Simulation summary

compound	symmetry	case	theory	remark	result
bare Ta(110)	-	surface Ta atom (bonded to H and 10 Ta; level with the adsorbate-free surface's top heavy atom; one of 2 alike) beside reacted SiHCl3 (split into ClSi (on Ta), H (on Ta) and 2 × Cl (on Ta)), coverage 0.81 per nm²	PBEsol ΔSCF on r²SCAN+rVV10 geometries	its lab check passed, but had no case like this; other products may be lower	Ta 4f7/2 core-level binding energy relative to EF (calibrated against one experimental peak) 21.87 eV; Ta 4f7/2 core-level shift with respect to the substrate line 0.30 eV
monoclinic HfO2	P2_1/c, no. 14	sulfur on the oxygen site neighboring interstitial fluorine, charge 0, spin 1/2, on the O site with 3 Hf at a mean 2.08 Å, about C1 symmetry, nucleus: Hf with 7 O at 2.04 to 2.24 Å, 4.08 Å from the atom with the most spin	HSE	this charge is never the stable one; the isotropic part lacks core polarization	isotropic component of the ¹⁷⁷Hf hyperfine tensor 12.2 MHz; ¹⁷⁷Hf dipolar HFC A_dip (A∥ = A_iso + 2A_dip) 2.13 MHz
NO on Al-terminated Ni2Al3(10-11)	-	-	optB88-vdW//rev-vdW-DF2	the same calculation in rev-vdW-DF2 missed its lab check	ΔE_ads (negative for stable adsorption) -4.31 eV; E_form (ref. NH3(g), H2O(g), H2(g)) -0.21 eV
amorphous In-Ga-Zn oxide (In:Ga:Zn = 2:1:2)	-	Zn atom (neighbours O at 1.90, 1.92 and 1.95 Å; nearest metal Ga at 2.88 Å; 1.6 Å from the defect) at an O vacancy with one H 3.8 Å away (charge 0; as H on metal; the missing O was bonded to 2 In and 1 Zn; the metals nearest to the vacant site are Zn at 1.6 Å, Ga at 1.8 Å, Zn at 2.2 Å, Zn at 3.1 Å and In at 3.1 Å)	HSE06 on r²SCAN geometries	a learned potential made the glass; this form is never the stable one in HSE06	Ns↑ − Ns↓ in the atom's PAW sphere 0.024 electrons; on-site p spin magnetisation within the PAW radius 0.041 electrons; atomic d spin population ρd within the PAW radius 0.015 electrons
Mo	Im-3m, no. 229	pair of nitrogen interstitials, supercell of 108 sites, pair distance 3.68 Å, 1 shared host neighbour, each N with 6 neighbouring Mo	PBEsol on rescaled r²SCAN geometries	not checked against measurements; the interaction reaches far, so further shells and periodic images may matter	binding energy Eb (positive values indicate an attractive interaction) 0.325 eV
HfSiO4	I4_1/amd, no. 141	nitrogen on the oxygen site neighboring phosphorus on the silicon site, global-minimum configuration found for each charge state	HSE	not checked against measurements	(0/2-) level relative to the valence band maximum 6.21 eV; pressure coefficient of the (0/-2) transition level relative to the valence band maximum 28 meV/GPa; pressure coefficient of the (0/-2) transition level relative to the conduction band, as depth below the CBM -3 meV/GPa
In-Ga-O in the amorphous phase (In:Ga at. ratio 3:1)	-	In atom (bonded to 5 O; to 6 O without the defect; 2.55 Å from the defect) at an O vacancy holding one H (charge +1; as H on metal; the missing O was bonded to 2 In and 2 Ga; nearest metals Ga at 1.9 Å, In at 2.3 Å, Ga at 2.4 Å, In at 2.5 Å and Ga at 3.4 Å)	r²SCAN	such values missed their lab check, which had only other elements; a learned potential made the glass; the structure isn't a minimum in HSE06; includes a lasting rearrangement of the glass	¹¹⁵In NMR quadrupolar coupling parameter C_Q -241 MHz; electric field gradient asymmetry parameter 0.77
Ru	P6_3/mmc, no. 194	molybdenum atoms randomly occupying ruthenium lattice sites, N_defects/N_sites = 3.1/100, static ions, directional average	r²SCAN + Kubo-Greenwood on PBEsol geometries	-	residual resistivity ρ0 3.6 micro-ohm cm; ρ_res/c (c = defect concentration) 1.2 μΩ cm per % of sites
gas-phase ion-pair formation e⁻ + As(NEt2)2(OH) → As(NEt2)2⁺ + OH⁻ + e⁻	-	-	r²SCAN-D4//ωB97X-D3(BJ)	not checked against measurements	0 K thermochemical limit for the reaction 7.47 eV
Cu	Fm-3m, no. 225	atomic Br adsorbate on the (100)-oriented surface, surface: vicinal (9 -1 1) (no reconstruction), step-edge direction: [011], terrace width: 11.4 Å, coverage: 1 Br per 7.6 Å of step	GGA-PBEsol	the same calculation in r2SCAN+rVV10 missed its lab check; the binding is too near zero to tell its sign	E_terrace − E_step (total energies at the most stable site of each kind, positive if the step is preferred) 0.05 eV; shift in step-edge energy per unit length for terrace-to-step transfer of bromine -6 meV/Å; log10 enrichment factor of the preferred step site over the preferred terrace site from dilute-limit Boltzmann statistics at 25 °C 0.8; log10 enrichment factor of the preferred step site over the preferred terrace site from dilute-limit Boltzmann statistics at 200 °C 0.5; log10 enrichment factor of the preferred step site over the preferred terrace site from dilute-limit Boltzmann statistics at 400 °C 0.4
aqueous Si–N bond cleavage in Si(NH2)2F-N(SiH3)2 (Si3N4 cluster model) by H2O with the assistance of H3PO4	-	3 additional explicit H₂O, etchant at 1 mol L⁻¹, associative reaction path	PBE0-D3(BJ)/SMD//B3LYP-D4	this method missed its lab check; probably overstates the barrier, as another protonated group would leave first; counts from a minimum that may not be reached; ωB97M-V's Si-N barriers are far below those from measured etch rates	Gibbs free energy barrier at 25 °C (largest rise from the reactants or any preceding minimum, including off-path minima) 37.8 kJ mol⁻¹; log10 of the pseudo-first-order Eyring rate constant per bond in s⁻¹ at 25 °C and 1 mol/L etchant 6.2
tetragonal SrTiO3	I4/mcm	Ni on Ti's site, charge -2, spin 1, about C4h symmetry, nucleus: Ti with 6 O at 1.82 to 2.05 Å, 3.85 Å from the atom with the most spin, mean of 6 alike	r²SCAN on HSE06 geometries	hardly checked against measurements for such a metal; some of the distortion may be the host's own; in a test radical the isotropic part was over 25% off the all-electron value	⁴⁷Ti isotropic hyperfine coupling constant -2.92 MHz; ⁴⁷Ti anisotropic hyperfine coupling b (A∥ = a + 2b) -0.38 MHz
palladium interstitial in amorphous Ta4N	-	geometry-optimized from the largest cavities, site average	r²SCAN	a learned potential made the glass	Bader partial charge of palladium at rest, not at the saddle point -1.38 e; atomic volume of Pd at its relaxed site from Bader analysis 19.0 Å³; magnetic moment of Pd at rest 0 μB; relaxed NN distance around Pd 2.51 Å
the transition state of the gas-phase ligand exchange SiH(CH3)2(N(CH3)2) + SiH4 → SiH2(CH3)(N(CH3)2) + SiH3CH3	-	singlet path	ωB97X-D3(BJ)	-	length of the developing silicon–carbon bond 2.14 Å; Mayer bond order of the forming Si-C bond 0.58
Mg-Zr co-doped wurtzite Al0.75Sc0.25N with 4.17% Mg and 4.17% Zr on the cation sites	-	no applied stress, one quasirandom Al32Sc12Zr2Mg2N48 supercell, single-domain homogeneous reversal by way of the h-BN-type structure	HSE06 on r²SCAN+rVV10 geometries	-	calculated bandgap energy (at the transition state) 2.98 eV
amorphous HfO2/amorphous InGa3Zn2O8 heterostructure	-	O atom (bonded to 1 H at 0.97 Å and 2 Ga at 1.91 to 1.98 Å; bonded to the added H; 3.5 Å into the amorphous InGa3Zn2O8 from the interface) at an O vacancy with added 2 H (charge +2; 5.9 Å into the amorphous InGa3Zn2O8 from the interface) in a stack	PBEsol ΔSCF on HSE06 geometries	atoms' shifts narrowly missed their lab check; one small model of the interface; includes a wider rearrangement of the stack; atoms move off their sites; the passivant doesn't stay bonded at the defect	O 1s CLS vs. mean BE inside defect-free a-InGa3Zn2O8 1.36 eV; O 1s ΔBE (initial-state part, ref. mean BE inside a-InGa3Zn2O8 without the defect) 0.62 eV; total minus initial-state O 1s BE shift, both measured from the mean line inside the amorphous InGa3Zn2O8 with the defect absent 0.74 eV